Crystal; Symmetry; Case; Method; Remark; Formation energy [eV]
calcium platinum boride CaPt3B; P-6m2; neutral calcium on the platinum site (Ca_{Pt}), 30-atom cell, μ_i = μ_i(pure element); SevenNet-0 (machine-learned potential); -; 0.28
francium yttrium fluoride FrY2F7; Cmmm; neutral fluorine monovacancy (V_{F}) (site 3 of 3), 30-atom cell, μ_i = μ_i(pure element); PBEsol; -; 6.40
barium palladium tin silicide BaPdSnSi2; I4mm; neutral silicon on the tin site (Si_{Sn}), 25-atom cell, μ_i = μ_i(pure element); HSE06; doubtful: it includes the strain energy of another functional's geometry; 0.02
copper rhodium selenide Cu2RhSe4; P2/m; neutral selenium monovacancy (V_{Se}) (next to 2 Cu, 1 Rh and 1 Se), 28-atom cell, μ_i = μ_i(pure element); PBEsol; -; 2.25
Sn3Ge3Se2Te4; P1; neutral Te vacancy (site 3 of 4), 24-atom cell, from the pure elements; rVV10; -; 2.19
NbCrCN; P4/mmm; neutral chromium on the niobium site (Cr_{Nb}), 32-atom cell, μ_i = μ_i(pure element); PBEsol; -; 1.68
TaSiTe; P4/nmm; neutral Si-on-Ta antisite, 24-atom cell, from the pure elements; rVV10; -; 2.64
ordered Mg1.5Zn0.5Au; P4/mmm; neutral magnesium monovacancy (V_{Mg}) (next to 4 Au, 6 Mg and 4 Zn), 24-atom cell, μ_i = μ_i(pure element); PET-OMat-S (machine-learned potential); -; 1.06
Al4P3As; Amm2; neutral P interstitial, 32-atom cell, from the pure elements; PET-OMat-S+D3(BJ) (machine-learned potential); -; 3.04
calcium yttrium sulfide Ca2Y3S6; C2/m; neutral calcium on the yttrium site (Ca_{Y}) (site 1 of 2), 33-atom cell, μ_i = μ_i(pure element); HSE06; doubtful: it includes the strain energy of another functional's geometry; -0.08
niobium platinum silicide Nb2PtSi2; P4/mbm; neutral niobium monovacancy (V_{Nb}), 30-atom cell, μ_i = μ_i(pure element); r²SCAN; -; 1.44
Sc2MgSe4 spinel; -; neutral interstitial selenium (Se_{i}), 28-atom cell, μ_i = μ_i(pure element); PBEsol; -; 0.95
Y2ScGa2 intermetallic; P4/mbm; neutral scandium monovacancy (V_{Sc}), 30-atom cell, μ_i = μ_i(pure element); PET-OMAD-S (machine-learned potential); -; 1.81
Ca2Pd3Ag intermetallic; R-3m; neutral silver on the palladium site (Ag_{Pd}), 24-atom cell, μ_i = μ_i(pure element); vdW-DF2; doubtful: it includes the strain energy of another functional's geometry; 0.88
ordered CuIn0.5Ga0.5O2; P-3m1; neutral interstitial copper (Cu_{i}), 32-atom cell, μ_i = μ_i(pure element); LDA; doubtful: it includes the strain energy of another functional's geometry; 2.31
TiNbMo6 intermetallic; P4/mmm; neutral molybdenum on the niobium site (Mo_{Nb}), 32-atom cell, μ_i = μ_i(pure element); SevenNet-0 (machine-learned potential); -; 0.58
Au5Ag4Zn4 intermetallic; P-1; neutral silver on the gold site (Ag_{Au}) (next to 3 Ag, 4 Au and 5 Zn), 26-atom cell, μ_i = μ_i(pure element); AM05; doubtful: it includes the strain energy of another functional's geometry; 0.21
strontium platinum boride SrPt4B; P6/mmm; neutral platinum monovacancy (V_{Pt}) (13-fold site), 36-atom cell, μ_i = μ_i(pure element); BLYP; doubtful: it includes the strain energy of another functional's geometry; 0.96
Na2LaSbTe4; P2/m; neutral La-on-Sb antisite, 32-atom cell, from the pure elements; PBEsol+D3(BJ); doubtful: it includes the strain energy of another functional's geometry; -3.89
calcium iridium silver carbide Ca2IrAgC; P4/mmm; neutral iridium monovacancy (V_{Ir}), 30-atom cell, μ_i = μ_i(pure element); r²SCAN; -; 3.94
Nb2Ru3Ni3Al4 intermetallic; P1; neutral niobium on the ruthenium site (Nb_{Ru}) (site 1 of 3), 36-atom cell, μ_i = μ_i(pure element); r²SCAN; -; 1.16
Ti3Nb3Al10 intermetallic; Cmmm; neutral titanium monovacancy (V_{Ti}) (next to 8 Al and 4 Ti), 32-atom cell, μ_i = μ_i(pure element); LDA; doubtful: it includes the strain energy of another functional's geometry; 1.96
W2TiMoTe8; Pmm2; neutral Te interstitial, 24-atom cell, from the pure elements; PET-OMat-S (machine-learned potential); doubtful: it includes the strain energy of another functional's geometry; 2.50
TaW3S7Te; P3m1; neutral S interstitial, 36-atom cell, from the pure elements; r²SCAN+SOC; doubtful: it includes the strain energy of another functional's geometry; 0.19